DFT results

## AlB2As2P in P3m1
MACE-MPA-0 (machine-learned potential) results
lowest optical phonon at the zone centre (negative if imaginary): 41.82 cm⁻¹

## cubic GaAs, +3% (001) biaxial strain, out-of-plane dimension fixed
bond-order (force field) results
lowest optical phonon at the zone centre (negative if imaginary): 283.4 cm⁻¹

## Al3As2Sb in Imm2, +1% uniaxial strain along [010]
DFT-PBEsol results
lowest optical phonon at the zone centre (negative if imaginary): 71.63 cm⁻¹

## BaSnZr2O6 in Pmm2
SevenNet-0 (machine-learned potential) results
lowest optical phonon at the zone centre (negative if imaginary): 58.05 cm⁻¹

## RbAuTe2 in P6_3/mmc
DFT-PBEsol results
lowest optical phonon at the zone centre (negative if imaginary): -30.60 cm⁻¹

## AgFeOTe in R3m
PET-OMat-S (machine-learned potential) results
remark: not the ground state
lowest optical phonon at the zone centre (negative if imaginary): 17.26 cm⁻¹

## Ba2TiRuO6 in Fm-3m
SevenNet-0 (machine-learned potential) results
lowest optical phonon at the zone centre (negative if imaginary): 111.2 cm⁻¹

## HfCu2Al in P4mm
DFT-PBE results
lowest optical phonon at the zone centre (negative if imaginary): 118.3 cm⁻¹

## LiAgF2 in R-3m
DFT-PBE results
lowest optical phonon at the zone centre (negative if imaginary): 88.79 cm⁻¹
mean electronic relative permittivity: 3.826
long-wavelength refractive index (mean over directions): 1.956
birefringence (extraordinary less ordinary index): -0.254

## wurtzite GaP, uniaxial [11-20] strain of +1%
SevenNet-0+D3(BJ) (machine-learned potential) results
lowest optical phonon at the zone centre (negative if imaginary): 79.00 cm⁻¹

## Pb2ZrTiO6 in P4/mmm, at 5 GPa
CHGNet 0.3.0 (machine-learned potential) results
lowest optical phonon at the zone centre (negative if imaginary): -257.6 cm⁻¹

## CuAu-ordered Ga0.5Al0.5N in P-4m2, ε = -3% along [001], all other strain components zero
PET-OMat-S (machine-learned potential) results
lowest optical phonon at the zone centre (negative if imaginary): 257.0 cm⁻¹

## ordered Mg0.5Cd0.5Se in P3m1
PET-MAD-S 1.6 (machine-learned potential) results
lowest optical phonon at the zone centre (negative if imaginary): 51.12 cm⁻¹

## MnNiCo2 in P4mm
PET-OMat-S (machine-learned potential) results
lowest optical phonon at the zone centre (negative if imaginary): 90.83 cm⁻¹

## Sn3SeTe2 in P-3m1, lattice parameters set to Pb3SeTe2 values
PET-OMAD-S (machine-learned potential) results
lowest optical phonon at the zone centre (negative if imaginary): -48.93 cm⁻¹

## Hf2TiVO8 in Cm
MACE-MPA-0+D3(BJ) (machine-learned potential) results
lowest optical phonon at the zone centre (negative if imaginary): 73.66 cm⁻¹